When the aqueous ligand exchange [Fe(H₂O)₆]³⁺ + C₅H₇NO₄²⁻ → [Fe(C₅H₈NO₄)(OH)(H₂O)₃]⁺ + 2 H₂O (ligand, in any protonation state: L-glutamate) is calculated with PBE0-D3(BJ)/SMD//B3LYP-D4 with no outer waters (remark: the same calculation in ωB97M-V/SMD missed its lab check; the method's mean absolute error on like measurements is 10.0 log units), the base-10 logarithm of the binding constant K at 25 °C is 35.6.

When C₃H₄N₂ binding to [Mn(C₃H₄N₂)(H₂O)₅]²⁺ in water (giving [Mn(C₃H₄N₂)₂(H₂O)₄]²⁺ + H₂O) (ligand, in any protonation state: pyrazole) is calculated with ωB97M-V/SMD//B3LYP-D4 with 12 explicit outer waters (remark: this method missed its lab check; the method's mean absolute error on like measurements is 2.5 log units), the base-10 logarithm of the binding constant K at 25 °C is 0.3 and the ΔrG⦵(25 °C) is -1.5 kJ/mol.

When the substitution of H₂O in [GaBr(H₂O)₅]²⁺ by Br⁻ to give [GaBr₂(H₂O)₄]⁺ in water is calculated with PBE0-D3(BJ)/SMD//B3LYP-D4 with 12 explicit outer waters (remark: the same calculation in ωB97M-V/SMD missed its lab check; the method's mean absolute error on like measurements is 3.3 log units), the base-10 logarithm of the binding constant K at 25 °C is -3.8.

We ran ωB97M-V/C-PCM//B3LYP-D4 with no outer waters on the aqueous ligand exchange [Rh(H₂O)₆]³⁺ + C₂O₄²⁻ → [Rh(C₂O₄)(H₂O)₄]⁺ + 2 H₂O (ligand, in any protonation state: oxalate) (remark: the same calculation in ωB97M-V/SMD missed its lab check) and found that its base-10 logarithm of the binding constant K at 25 °C is 42.7.

When the aqueous reaction [Mg(H₂O)₆]2+ + C₁₀H₁₂N₂O₈4- ⇄ [Mg(C₁₀H₁₂N₂O₈)(H₂O)]2- + 5 H₂O (ligand, in any protonation state: ethylenediaminetetraacetate) is calculated with PBE0-D3(BJ)/SMD//B3LYP-D4 with no outer waters (remark: the same calculation in ωB97M-V/SMD missed its lab check; the method's mean absolute error on like measurements is 10.0 log units), the base-10 logarithm of the binding constant K at 25 °C is 35.5.

We ran r²SCAN-D4/SMD//B3LYP-D4 with 12 explicit outer waters on the aqueous-phase ligand exchange [Au(C₃H₄N₂)(OH)] + C₃H₃N₂⁻ ⇌ [Au(C₃H₃N₂)₂]⁻ + H₂O (ligand, in any protonation state: pyrazole) (remark: the same calculation in ωB97M-V/SMD missed its lab check; the method's mean absolute error on like measurements is 2.9 log units) and found that its base-10 logarithm of the binding constant K at 25 °C is 10.3.

We ran LC-ωPBE-D3(BJ)/SMD//B3LYP-D4 with no outer waters on the reaction [Ce(H₂O)₈]³⁺ + C₆H₄NO₂⁻ ⇌ [Ce(C₆H₄NO₂)(H₂O)₇]²⁺ + H₂O in aqueous solution (ligand, in any protonation state: picolinate) (remark: the same calculation in ωB97M-V/SMD missed its lab check; the method's mean absolute error on like measurements is 10.4 log units) and found that its base-10 logarithm of the binding constant K at 25 °C is 8.3.

When the aqueous-phase reaction [Ru(C₂H₈N₂)(H₂O)₄]²⁺ + C₂H₈N₂ → [Ru(C₂H₈N₂)₂(H₂O)₂]²⁺ + 2 H₂O (ligand, in any protonation state: ethylenediamine) is calculated with r²SCAN-D4/SMD//B3LYP-D4 with no outer waters (remark: the same calculation in ωB97M-V/SMD missed its lab check; the method's mean absolute error on like measurements is 10.1 log units), the base-10 logarithm of the binding constant K at 25 °C is 21.7.

We ran PBE0-D3(BJ)/SMD//B3LYP-D4 with no outer waters on the aqueous equilibrium [Pt(NH2OH)(H2O)3]²⁺ + NH2OH ⇌ [Pt(NH2OH)2(H2O)2]²⁺ + H2O (ligand, in any protonation state: hydroxylamine) (remark: the same calculation in ωB97M-V/SMD missed its lab check; the method's mean absolute error on like measurements is 10.0 log units) and found that its base-10 logarithm of the binding constant K at 25 °C is 13.4.

We ran PBE0-D3(BJ)/SMD//B3LYP-D4 with 12 explicit outer waters on the aqueous equilibrium [Co(C2H4NO2)2(H2O)2] + C2H4NO2⁻ ⇌ [Co(C2H4NO2)3]⁻ + 2 H2O (ligand, in any protonation state: glycinate) (remark: the same calculation in ωB97M-V/SMD missed its lab check; the method's mean absolute error on like measurements is 3.3 log units) and found that its base-10 logarithm of the binding constant K at 25 °C is 3.8.

When the solution-phase equilibrium H₂PO₄⁻ + [Y(H₂PO₄)(H₂O)₇]²⁺ ⇌ [Y(H₂PO₄)₂(H₂O)₆]⁺ + H₂O (solvent: water) (ligand, in any protonation state: phosphate) is calculated with r²SCAN-D4/SMD//B3LYP-D4 with 12 explicit outer waters (remark: the same calculation in ωB97M-V/SMD missed its lab check; the method's mean absolute error on like measurements is 2.9 log units), the base-10 logarithm of the binding constant K at 25 °C is 2.1.

We ran ωB97M-V/SMD//B3LYP-D4 with 12 explicit outer waters on the aqueous equilibrium [Ce(H2O)8]³⁺ + C4H4O4²⁻ ⇌ [Ce(C4H4O4)(H2O)8]⁺ (ligand, in any protonation state: succinate) (remark: this method missed its lab check; the method's mean absolute error on like measurements is 2.5 log units) and found that its base-10 logarithm of the binding constant K at 25 °C is 5.8 and its ΔrG⦵(25 °C) is -32.8 kJ/mol.